According to r2SCAN, Ti at the Σ9 (114)[1-10] symmetric tilt grain boundary in fcc Ir (substituting on the most compressed Ir site, one solute atom per 1.25 nm²) (remark: this method missed its lab check) has a segregation energy from a substitutional site in bulk Ir (negative if bound) of 0.25 eV.